DFT results

compound & space group & functional & remark & result \\
\hline
interface between Al and amorphous Al$_2$O$_3$ & - & r2SCAN & a learned potential made the glass & work function Φ of the detached electrode 4.17 eV; rigid work of separation 1.59 J/m2 \\
cubic CdTe(110) grown on orthorhombic Ca$_2$SnO$_4$(101) & - & r2SCAN+rVV10 & - & work of separation 0.645 J/m2; closest atomic contact across the interface 2.19 Å; interface dipole (ID) 1.07 eV \\
TiCoB$_3$ & Cmcm, no. 63 & a learned potential, on a structure that the potential relaxed and DFT didn't & - & volume after relaxation with a machine-learning interatomic potential instead of DFT 8.17 Å³ per atom; MLIP formation energy (MLIP-relaxed structure, no DFT relaxation) -0.734 eV per atom; machine-learned force field energy above the hull of competing phases (MLFF-optimised geometry, not optimised by DFT) 40 meV atom⁻¹ \\
PbBi$_2$Te$_4$/antimonene bilayer & - & r2SCAN+rVV10 with HSE06 band edges & unreliable, as it has next to no gap & band offset CBM(top layer) − CBM(bottom layer) -1.48 eV \\
Al$_{0.25}$Ga$_{0.75}$N–In$_{0.1875}$Ga$_{0.8125}$N heterointerface, strained to ZnO (10$\bar{1}$0) & - & HSE06+SOC & - & band offset CBM(second layer) − CBM(first layer) -0.678 eV; calculated E$_g$(first layer) 3.43 eV; calculated E$_g$(second layer) 2.44 eV \\
Ca2PbTiO6 & P21/c & DD-r2SCANH with spin-orbit coupling & - & calculated VBM–CBM gap 3.78 eV \\
In0.375Al0.625P0.9375Sb0.0625/Zn0.6875Mg0.3125S0.125Se0.875 on GaAs(110) & - & HSE06+SOC & this method failed a lab check: barrier for electrons & band offset CBM(second layer) − CBM(first layer) -0.00488 eV \\
I4/mmm In(101) on R-3m B6P(0001) & - & r2SCAN+rVV10 & this method failed a lab check: work of separation & work of separation 1.94 J/m2 \\
W3RuB2 & Fmm2 & r2SCAN & - & calculated VBM–CBM gap 0.00 eV \\
Fm-3m SrF2(110) on Fd-3m Ca2Nb2O7(110) & - & r2SCAN+rVV10 & - & work of separation 0.626 J/m2; closest atomic contact across the interface 2.10 Å; interface dipole (ID) -1.29 eV \\
YSc$_2$B$_6$ & P6/mmm, no. 191 & r2SCAN & - & V/N 10.7 Å³ per atom \\
hexagonal MoC(11$\bar{2}$0) grown on tetragonal SnO$_2$(101), fit 2 & - & r2SCAN+rVV10 & - & closest atomic contact across the interface 1.34 Å; interface dipole (ID) -1.36 eV \\